lithium niobite (LiNbO2), Pb_Nb, 1 out of 8 by DSH (remark: doubtful) → computed width of the largest electronic gap close to E_F 0.520 eV
PdSb2Ti5 (I4/mcm, no. 140) by GGA-PBEsol → E_f -0.55 eV/atom